Calculated properties

Q: What does r2SCAN+U give for CoFe₄Al₃O₁₂ (R3)?
A: The net magnetization is 0.00 μB per atom.